Crystal & System & Functional & Remark & 0 K thermochemical threshold energy [eV] \\
\hline
gas-phase dissociative ionization e⁻ + Ir(EtCp)(C2H4)2 → Ir(C2H4)2 + EtCp⁺ + 2 e⁻ & - & ωB97M-V//ωB97X-D3(BJ) & not checked against measurements; a ground state's spin is unsure & 11.71 \\
gas-phase ion-pair formation e⁻ + MoMeF → MoMe⁺ + F⁻ + e⁻ & - & CCSD(T)//ωB97X-D3(BJ) & not checked against measurements & 9.17 \\
the gas-phase dissociative ionization e⁻ + GeOI2 → GeOI + I⁺ + 2 e⁻ & - & CCSD(T)//ωB97X-D3(BJ) & not checked against measurements & 12.31 \\
electron-impact fragmentation of TiCl$_{2}$Br$_{2}$ gas into the cation TiClBr$_{2}$⁺ and the atomic anion Cl⁻ & - & B2GP-PLYP-D3(BJ)//ωB97X-D3(BJ) & not checked against measurements & 9.03 \\
FeCl$_{2}$⁺ + Cl + 2e⁻ channel in electron ionization of gaseous FeCl$_{3}$ & - & ωB97M-V//ωB97X-D3(BJ) & not checked against measurements & 12.52 \\
gas-phase dissociative electron attachment e⁻ + CF2=CFCH=CH2 → C2F3 + C2H3⁻ & parent molecule: 1,1,2-trifluoro-1,3-butadiene & r2SCAN-D4//ωB97X-D3(BJ) & not checked against measurements & 4.60 \\
gas-phase dissociative ionization e⁻ + Zr(NMe2)(OH)3 → Zr(NMe2)(OH)2⁺ + OH + 2 e⁻ & - & ωB97M-V//ωB97X-D3(BJ) & not checked against measurements & 11.20 \\
gas-phase dissociative ionization e⁻ + toluene → Ph + CH3⁺ + 2 e⁻ & - & PBE0-D3(BJ)//ωB97X-D3(BJ) & - & 14.29 \\
reaction CF$_{2}$I$_{2}$(g) + e⁻ → CF$_{2}$I⁻(g) + I(g) & - & CCSD(T)//ωB97X-D3(BJ) & not checked against measurements & -0.51 \\
the gas-phase ion-pair formation e⁻ + OsOF2 → OsF2⁺ + O⁻ + e⁻ & - & PBE0-D3(BJ)//ωB97X-D3(BJ) & not checked against measurements & 13.86 \\
gas-phase dissociative ionization e⁻ + GaCl2(SMe) → GaCl2 + SMe⁺ + 2 e⁻ & - & r2SCAN-D4//ωB97X-D3(BJ) & not checked against measurements & 12.24 \\
the gas-phase dissociative electron attachment e⁻ + ZnMe2(NH3) → ZnMe(NH3) + CH3⁻ & - & PBE0-D3(BJ)//ωB97X-D3(BJ) & not checked against measurements & 3.14 \\
the gas-phase dissociative electron attachment e⁻ + SnCl3(NCO) → SnCl3⁻ + NCO & - & PBE0-D3(BJ)//ωB97X-D3(BJ) & not checked against measurements & -0.59 \\
gas-phase dissociative electron attachment e⁻ + LaCl2(NEtMe) → LaCl(NEtMe)⁻ + Cl & - & r2SCAN-D4//ωB97X-D3(BJ) & not checked against measurements & 4.51 \\
dissociative electron ionisation of an isolated Ru(O)H molecule giving neutral RuO, H⁺ and 2 outgoing electrons & - & r2SCAN-D4//ωB97X-D3(BJ) & not checked against measurements & 16.42 \\
reaction ScI$_{2}$(g) + e⁻ → ScI⁻(g) + I(g) & - & CCSD(T)//ωB97X-D3(BJ) & not checked against measurements & 2.16 \\
gas-phase ion-pair formation e⁻ + LaCl2(OiPr) → LaCl2⁺ + OiPr⁻ + e⁻ & - & PBE0-D3(BJ)//ωB97X-D3(BJ) & not checked against measurements & 9.17 \\
electron-impact fragmentation of NbO$_{2}$Br gas into the cation NbO$_{2}$⁺ and the atomic anion Br⁻ & - & B2GP-PLYP-D3(BJ)//ωB97X-D3(BJ) & not checked against measurements & 8.60 \\
gas-phase dissociative ionization e⁻ + In(EtCp)Me2 → InMe2 + EtCp⁺ + 2 e⁻ & - & ωB97M-V//ωB97X-D3(BJ) & not checked against measurements; a ground state's spin is unsure & 10.47 \\
loss of Cl⁻ from SiCl(OH)$_{2}$ on gas-phase electron attachment to leave neutral Si(OH)$_{2}$ & - & ωB97M-V//ωB97X-D3(BJ) & not checked against measurements & -1.01 \\
gas-phase ion-pair formation e⁻ + GaMe2(AsH3) → GaMe2⁻ + AsH3⁺ + e⁻ & - & CCSD(T)//ωB97X-D3(BJ) & not checked against measurements & 8.85 \\
gas-phase reaction e + TaCl$_{5}$(CO) → CO⁺ + TaCl$_{5}$ + 2e & - & r2SCAN-D4//ωB97X-D3(BJ) & not checked against measurements & 14.29 \\
electron-impact fragmentation of MoF$_{2}$(NH$_{2}$) gas into the cation MoF(NH$_{2}$)⁺ and the atomic anion F⁻ & - & ωB97M-V//ωB97X-D3(BJ) & not checked against measurements & 9.88 \\
gas-phase dissociative ionization e⁻ + GaMeBr → GaBr⁺ + CH3 + 2 e⁻ & - & PBE0-D3(BJ)//ωB97X-D3(BJ) & not checked against measurements & 10.44 \\
the gas-phase dissociative electron attachment e⁻ + ScCl3(CO) → ScCl2(CO)⁻ + Cl & - & B2GP-PLYP-D3(BJ)//ωB97X-D3(BJ) & not checked against measurements; a ground state's spin is unsure & 3.61 \\
the gas-phase dissociative ionization e⁻ + GaH2Br → GaHBr + H⁺ + 2 e⁻ & - & ωB97M-V//ωB97X-D3(BJ) & not checked against measurements & 16.73 \\
the gas-phase dissociative ionization e⁻ + ZrH2 → ZrH + H⁺ + 2 e⁻ & - & ωB97M-V//ωB97X-D3(BJ) & not checked against measurements; a ground state's spin is unsure & 16.51 \\
the gas-phase dissociative electron attachment e⁻ + IrBr3 → IrBr2 + Br⁻ & - & B2GP-PLYP-D3(BJ)//ωB97X-D3(BJ) & not checked against measurements & -1.06 \\
gas-phase reaction e + RuH$_{2}$(CO)$_{2}$ → CO⁺ + RuH$_{2}$(CO) + 2e & - & PBE0-D3(BJ)//ωB97X-D3(BJ) & not checked against measurements & 15.80 \\
gas-phase dissociative electron attachment e⁻ + AlMe2(SH) → AlMe(SH)⁻ + CH3 & - & PBE0-D3(BJ)//ωB97X-D3(BJ) & not checked against measurements & 2.05 \\
the gas-phase dissociative electron attachment e⁻ + RhI4 → RhI3 + I⁻ & - & ωB97M-V//ωB97X-D3(BJ) & not checked against measurements; a ground state's spin is unsure & -1.85 \\
gas-phase ion-pair formation e⁻ + Fe(C4H6)(CO)3 → Fe(CO)3⁻ + 1,3-C4H6⁺ + e⁻ & ligand: butadiene & B2GP-PLYP-D3(BJ)//ωB97X-D3(BJ) & not checked against measurements; the double hybrid and the other functionals disagree; a ground state's spin is unsure; spin-contaminated & 10.91 \\